DFT-HSE06 run on monoclinic HfO2 (P21/c), Al on Hf's site next to Si on Hf's site, charge 0, spin 1/2, about C1 symmetry, nucleus: Hf with 7 O at 2.02 to 2.29 Å, 2.15 Å from the atom with the most spin (remark: a lower, rearranged state exists; the isotropic part lacks core polarization) finished: smallest-magnitude principal value of the ¹⁷⁷Hf hyperfine tensor = -8.61 MHz, intermediate-magnitude principal value of the ¹⁷⁷Hf hyperfine tensor = -12.2 MHz, ¹⁷⁷Hf principal hyperfine coupling constant (largest in magnitude) = -12.6 MHz